Simulation summary

hafnon (hafnium(IV) silicate), Si vacancy neighboring a Ti-for-Hf substitution, spin-1/2 center with charge -3, near-Cs symmetry | hybrid DFT (HSE06) | net spin on all the Hf atoms -0.01 electrons | net spin on all the O atoms 1.00 electrons | net spin on all the Si atoms 0.01 electrons | net spin on all the Ti atoms 0.00 electrons
monoclinic hafnium(IV) oxide (P21/c, #14), Ti-for-Hf substitution neighboring a Lu-for-Hf substitution, net charge +1, spin quantum number 1, approx. C1 local symmetry | DD-PBE0 on HSE06 geometries | net spin on all the Hf atoms -0.06 electrons | net spin on all the Lu atoms 0.00 electrons | net spin on all the O atoms 2.10 electrons | net spin on all the Ti atoms -0.04 electrons
ordered Hf0.5Zr0.5O2 (Pc, #7), Ta-for-Hf substitution, polar o-phase, (001) planes stacked Hf/Zr/Hf/Zr, q = -2, spin state S = 1/2, local symmetry ~C1 | DD-PBE0 on HSE06 geometries (remark: this charge is never the stable one) | net spin on all the Hf atoms 0.09 electrons | net spin on all the O atoms 0.26 electrons | net spin on all the Ta atoms 0.60 electrons | net spin on all the Zr atoms 0.04 electrons
hexagonal lanthanum sesquioxide (P-3m1, #164), O vacancy neighboring a Hf-for-La substitution, net charge 0, electron spin 1/2, host O site with 4 bonds to La averaging 2.39 Å, symmetry close to Cs | hybrid DFT (HSE06) (remark: this charge is never the stable one) | net spin on all the Hf atoms 0.07 electrons | net spin on all the La atoms 0.55 electrons | net spin on all the O atoms 0.38 electrons